| crystal | symmetry | theory | average electron effective mass [m_0] |
|---|---|---|---|
| LiGePSe | R3m, #160 | HSE06 hybrid DFT | 0.12 |